First-principles data

Calculations on the (110) surface of TiW5 (Cmmm) (ending in half a plane of Ti over W) with DFT (r2SCAN) yield a work function Φ of 3.89 eV.